cubic Na2HgTe [Fm-3m] by QSGW with the vertex → Eg (QSGW with vertex corrections) 1.74 eV, minimum direct band gap from QSGW with vertex corrections 1.74 eV
monoclinic Na11CuC12O12N12 [C2] by QSGW with the vertex → Eg (QSGW with vertex corrections) 6.21 eV
AuAlO2 [R-3m] by QSGW with the vertex → Eg (QSGW with vertex corrections) 2.07 eV, minimum direct band gap from QSGW with vertex corrections 3.30 eV
cubic HgCdIn4Se8 [F-43m] by QSGW with the vertex → Eg (QSGW with vertex corrections) 0.82 eV, minimum direct band gap from QSGW with vertex corrections 1.04 eV